{"compound": "MoCu", "space_group": "R-3m", "method": "PET-OMat-S (machine-learned potential)", "volume [Å³/atom]": 14.1}
{"compound": "cubic SrCo2", "space_group": "No. 227", "method": "DFT-LDA", "elastic constant C12 [GPa]": 75.58, "elastic constant C44 [GPa]": 23.50, "Poisson's ratio (Hill average)": 0.386, "longitudinal speed of sound in a polycrystal [km/s]": 3.984, "transverse speed of sound in a polycrystal [km/s]": 1.717, "elastic Debye temperature [K]": 232.6}
{"compound": "orthorhombic Ga2Al3Sb5", "space_group": "No. 44", "method": "PET-OMAD-S+D3(BJ) (machine-learned potential)", "volume [Å³/atom]": 27.9}
{"compound": "Ag2MnTiF8", "space_group": "I-4", "method": "PBE+U", "volume [Å³/atom]": 14.1}
{"compound": "BiSbS3", "space_group": "C2/m", "method": "rVV10", "mean electron effective mass [m_e]": 0.23}
{"compound": "tetragonal SrPbHf2O6", "space_group": "No. 123", "method": "GGA-PBE", "theoretical band gap [eV]": 3.17}
{"compound": "romarchite (tin(II) oxide)", "method": "PBE+D3(BJ)", "density [g/cm³]": 6.383, "mean distance to the nearest neighbour [Å]": 2.241, "lattice constant a [Å]": 3.838, "lattice constant c [Å]": 4.760, "mean distance from the Sn site to its 4 nearest neighbours [Å]": 2.241, "experiment": "density 6.45 g/cm³ (given as specific gravity), a = 3.804, c = 4.826 Å (tetragonal PbO (B10) type)"}
{"compound": "tetragonal BaMn2SnO6", "space_group": "No. 123", "system": "under 1.5 GPa pressure", "method": "DFT-LDA", "density of states within about 0.2 eV of the Fermi level [states/eV per atom]": 0.261, "spin polarisation near the Fermi level [%]": 50.27, "largest spin moment on one atom [μB]": 2.747}
{"compound": "dhcp Al", "space_group": "P63/mmc", "system": "+0.75% shear strain between [1-100] and [11-20]", "method": "PET-MAD-S 1.6 (machine-learned potential)", "remark": "without LO-TO splitting", "highest zone-center phonon frequency [cm-1]": 339}
{"compound": "hexagonal TaTiN2", "space_group": "No. 174", "system": "ε_biax = +0.75% in the (0001) plane", "method": "GGA-PBE", "density of states within about 0.4 eV of the Fermi level [states/eV per atom]": 0.365}
{"compound": "cubic Co2PdGe", "space_group": "No. 225", "method": "GGA-PBE", "formation energy [eV/atom]": 0.03}
{"compound": "hexagonal TiMoS2Te2", "space_group": "No. 187", "system": "ε_biax = -1.5% in the (0001) plane", "method": "DFT-LDA", "net magnetic moment [μB/atom]": 0.00}
{"compound": "tetragonal hafnium titanate", "space_group": "No. 119", "system": "ε_biax = +1.6% in the (001) plane", "method": "DFT-LDA", "lattice constant a [Å]": 3.912, "lattice constant c [Å]": 9.746, "density [g/cm³]": 6.466, "mean distance to the nearest neighbour [Å]": 1.968, "shortest distance from O to its first shell of neighbours [Å]": 1.942, "longest distance from O to its first shell of neighbours [Å]": 2.104, "experiment": "unstrained HfTiO4 (Pbcn): density 7.21 g/cm³"}
{"compound": "rhombohedral PtNi3Ga4", "space_group": "No. 146", "method": "GGA-PBE", "lattice constant a [Å]": 6.719, "lattice constant c [Å]": 8.269, "density [g/cm³]": 10.02, "mean distance to the nearest neighbour [Å]": 2.447, "shortest distance from Ni to its first shell of neighbours [Å]": 2.434, "longest distance from Ni to its first shell of neighbours [Å]": 2.934}
{"compound": "monoclinic Sn2STe", "space_group": "No. 8", "method": "r²SCAN", "theoretical smallest direct gap [eV]": 0.306}
{"compound": "cubic InAl3As4", "space_group": "No. 215", "system": "uniaxial strain ε = +1.5% along [001]", "method": "GGA-PBE", "remark": "without LO-TO splitting", "highest zone-center phonon frequency [cm-1]": 352}